Ta3NbV2C6 in P3m1, W substituting for V (site 2 of 2), 1 in 8 | PBEsol | substitution energy 1.0 eV